DFT results

Q: What does rev-vdW-DF2//r²SCAN+rVV10 give for the etch step (*O)2SiCl2 + HCl(g) → (*O)SiCl3 + *OH (HCl breaking the Si-O back bond) on α-quartz SiO2(0001) surface with 9.7 geminal OH groups per nm² (simulation box with 1.44 nm² in-plane area) (remark: r2SCAN+rVV10 missed its lab check on barriers)?
A: The E(TS) − E(adsorbed reactants) is 1.61 eV, the saddle-point energy relative to the separated-reactant asymptote is 1.35 eV, the E_a (reverse) is 0.50 eV and the overall activation energy (maximum energy increase from any state to any subsequent state) is 1.61 eV.

Task: estimate the ωB97M-V//r²SCAN+rVV10 result for the reaction N-Zr(NEtMe)3* + NH3 → N-Zr(NH2)(NEtMe)2* + HNEtMe (co-reactant's ligand exchange; following N-H* + Zr(NEtMe)4 → N-Zr(NEtMe)3* + HNEtMe; the grafted Zr is bonded to one NH and one NH2 of the surface) on β-phase Si3N4(0001) with surface group densities of 6.0 nm⁻² (NH2) and 6.0 nm⁻² (NH) (slab model with a 1.50 nm² lateral cell) (remark: r2SCAN+rVV10 missed its lab check on barriers).
Answer: surface reaction barrier from the adsorbed reactant, E_act 1.05 eV, ΔE_TS with reactants at infinite separation as reference 0.43 eV and ΔE‡_rev (adsorbed products) 0.39 eV